TiCu3 (space group Pmmn) by r2SCAN meta-GGA => ρ 7.86 g/cm^3, signed distance to the hull of all other phases (positive above) 7 meV/atom, E_coh 4.18 eV per atom, N(EF) 0.64 per eV per atom
ordered Cd0.5Zn0.5SnSb2 (space group I-4) by r2SCAN+rVV10 => thermal-conductivity-weighted median phonon mean free path at 300 K from r2SCAN BTE calculations 200.8 nm, Γ_4ph/Γ_total of heat-carrying phonons at 300 K (r2SCAN, BTE) 18.7 %
DyMnFe (space group Imma), double counting: fixed, bands: r2scan, kelvin: 600, wavelength: 5000 by r2SCAN+DMFT at 600 K with a fixed double counting, paramagnetic, from the conductivity under 0.5 eV => DMFT plasma frequency from the optical conductivity below 0.5 eV 4.10 eV
La3SbTe3 (space group P21/m) by r2SCAN+rVV10 => formation enthalpy -1.68 eV per atom